{"compound": "rutile GeO2", "space_group": "P42/mnm", "system": "Tc on Ge's site, charge +1, spin 1, about C2h symmetry, nucleus: Tc with 6 O at 1.91 to 1.94 Å, part of the defect and with the most spin", "method": "HSE06", "remark": "the ground state is unsure", "net spin on the atom (in its Voronoi cell) [electrons]": 1.572, "net s spin on the atom (in its PAW sphere) [electrons]": 0.008, "net p spin on the atom (in its PAW sphere) [electrons]": 0.006, "net d spin on the atom (in its PAW sphere) [electrons]": 1.534, "net f spin on the atom (in its PAW sphere) [electrons]": 0.002}
{"compound": "zinc blende SiGe", "space_group": "F-43m", "system": "Si-site Fe, an ordered alloy, charge -1, spin 5/2, about Td symmetry, nucleus: Ge with 4 Si at 2.39 to 2.40 Å, 6.06 Å from the atom with the most spin, mean of 12 alike", "method": "PBEsol on HSE06 geometries", "remark": "the ground state is unsure", "net spin on the atom (in its Voronoi cell) [electrons]": 0.021}